First-principles data

Crystal, Case, Method, Remark, ¹⁷O QCC (C_Q) [MHz], EFG tensor asymmetry
"InGaZnO₄ (amorphous, quench rate = 3 K/ps)", "O atom (neighbours Zn at 1.99 Å (which has 4 O), Zn at 2.00 Å (4 O), Ga at 2.06 Å (5 O), In at 2.25 Å (5 O); 2.3 Å from the defect) at an O vacancy (charge +2; the missing O was bonded to 1 In, 1 Ga and 2 Zn; nearest metals Zn at 1.8 Å, Zn at 1.8 Å, Ga at 2.7 Å, In at 3.0 Å and Zn at 3.0 Å)", HSE06 on r2SCAN geometries, "such values missed their lab check; a learned potential made the glass; includes a lasting rearrangement of the glass; the sign means little, as η is near 1", 2.88, 0.92